| crystal | symmetry | system | functional | remark | result |
|---|---|---|---|---|---|
| Zr₅SiN₈ | No. 82 | - | PET-OMat-S (machine-learned potential) | without LO-TO splitting | highest Γ-point phonon frequency 774 cm^-1 |
| NbWTe4 | P-6m2 | +1% uniaxial strain along [1-100], other dimensions held | rev-vdW-DF2 | - | avg. NN distance r_NN 2.772 angstrom; minimum distance from Nb to its nearest neighbors 2.795 angstrom; longest center-to-vertex distance in the Nb coordination polyhedron 2.800 angstrom |
| WMoSe₄ | No. 51 | +1% (100) biaxial strain | GFN1-xTB (tight binding) | - | strain energy 2.133 meV atom⁻¹; mean biaxial stress (tension positive) 1.739 GPa |
| Ga₂AlBN₄ | No. 6 | biaxially strained by -3% in the (001) plane, cell otherwise fixed | DFT-PBEsol | - | computed band gap 2.23 eV |
| SnGeSi₈C₁₀ | No. 6 | [001]–[010] shear strain: +3.6% | DFT-PBEsol | - | electron effective mass m* 0.32 m0 |
| WMoSi₄ | No. 12 | - | PET-OMAD-S (machine-learned potential) | - | mean atomic volume 13.3 Å^3/atom |
| As₂Te₃ | No. 12 | - | PET-OMat-S+D3(BJ) (machine-learned potential) | - | lowest zone-centre optic mode frequency (negative when imaginary) 47.94 cm^-1 |
| Nb2Se5 | Pmmn | - | rev-vdW-DF2 | - | DOS near E_F (about ±0.4 eV) 0.333 states/eV per atom |